Computed values

gas-phase reaction HfCpF3 → HfCpF2 + F by a collision-limit estimate on r2SCAN-D4//PBE0-D3(BJ) (remark: not checked against measurements) → log₁₀ of the upper-bound high-pressure-limit rate coefficient in s⁻¹ at 200 °C -54.0, log₁₀ of the upper-bound high-pressure-limit rate coefficient in s⁻¹ at 300 °C -41.6, log₁₀ of the upper-bound high-pressure-limit rate coefficient in s⁻¹ at 400 °C -32.9